Simulation summary

MoNi4 in I4/m, (001) surface, 3.5 Å film by MACE-MPA-0 (machine-learned potential) → surface energy σ 2.5 J/m²
C1 N1 Zr2 in No. 123, (110) facet, 11.6 Å film by RPBE (remark: doubtful: it includes the strain energy of another functional's geometry) → surface energy σ 1.2 J/m²
As3 Sn4 in No. 166, (10-11) facet, 7.2 Å film by r²SCAN (remark: doubtful: it includes the strain energy of another functional's geometry) → surface energy σ 0.5 J/m²
As4 Ga3 In3 Sb2 in No. 8, (010) facet, 6.4 Å film by r²SCAN → surface energy σ 0.6 J/m²
Cu1 S1 Se1 Zn1 in No. 156, (11-20) facet, 3.8 Å film by PET-OMat-S (machine-learned potential) → surface energy σ 0.3 J/m²
O4 Ti1 Zr1 in No. 12, (100) facet, 10.3 Å film by SevenNet-l3i5 (machine-learned potential) → surface energy σ 1.0 J/m²
PdNiGe2 in Pmc21, (010) surface, 18.0 Å film by PBEsol → surface energy σ 1.7 J/m²
β-tin Si in No. 141, (001) facet, 6.6 Å film by SCC-DFTB (tight binding) → surface energy σ 0.9 J/m²; vs lab value: Si (Fd-3m): surface energy = 1.24 J/m² (single crystal, solid-vapour)
Co2GaAl in P4/mmm, (110) surface, 8.1 Å film by PBE → surface energy σ 1.8 J/m²
alpha-quartz GeO2 in P3221, (0001) surface, 9.5 Å film by SCAN (remark: doubtful: it includes the strain energy of another functional's geometry) → surface energy σ 0.8 J/m²
Al1 As5 Ga4 in No. 160, (11-20) facet, 6.1 Å film by PBE → surface energy σ 0.6 J/m²
rock-salt ZrC in No. 225, (110) facet, 6.7 Å film by optB86b-vdW (remark: doubtful: it includes the strain energy of another functional's geometry) → surface energy σ 3.5 J/m²; vs lab value: ZrC (Fm-3m): mean surface energy = 0.9 J/m²